zinc-blende InAs (space group F-43m), interstitial B, charge +1, no free-carrier scattering, 1e20 defects/cm³, 300 K, relaxation-time approximation
functional: HSE06 (partly with r2SCAN force constants) + T-matrix and Boltzmann transport
remark: the same calculation in r2SCAN missed its lab check on dopants that give free carriers; the defect's scattering is probably a little low; from a small supercell, whose images affect the defect strongly
upper cutoff frequency for 50% of the cumulative phonon thermal conductivity: 0.79 THz
phonon mean free path at 50% cumulative thermal conductivity: 380 nm

cubic zinc monoselenide, Si$_\text{Zn}$ center, BTE-RTA, T = 300 K, q = +2, n$_{def}$ = 1e20 cm⁻³, carrier-phonon scattering not included
functional: PBEsol (partly with r2SCAN force constants) + T-matrix and Boltzmann transport
remark: the same calculation in r2SCAN missed its lab check on dopants that give free carriers; the defect's scattering is probably a little low
upper cutoff frequency for 50% of the cumulative phonon thermal conductivity: 1.1 THz
phonon mean free path at 50% cumulative thermal conductivity: 210 nm

beta-Ga2O3 (space group C2/m), Mo on Ga's site, tetrahedral Ga site, charge +1, 2 unpaired electrons, no free-carrier scattering, 1e20 defects/cm³, 300 K, relaxation-time approximation
functional: HSE06 (partly with r2SCAN force constants) + T-matrix and Boltzmann transport
remark: the same calculation in r2SCAN missed its lab check on dopants that give free carriers; the defect's scattering is probably a little low; leaves out scattering by the defect's spin or reorientation
upper cutoff frequency for 50% of the cumulative phonon thermal conductivity: 2.4 THz
phonon mean free path at 50% cumulative thermal conductivity: 31 nm

zinc blende ZnTe, Fe$_\text{Zn}$ center, neutral defect with 4 unpaired electrons, concentration 1 × 10²⁰ cm⁻³, T = 300 K, RTA
functional: r2SCAN + T-matrix and Boltzmann transport
remark: this method missed its lab check; leaves out scattering by the defect's spin or reorientation
upper cutoff frequency for 50% of the cumulative phonon thermal conductivity: 0.99 THz
phonon mean free path at 50% cumulative thermal conductivity: 350 nm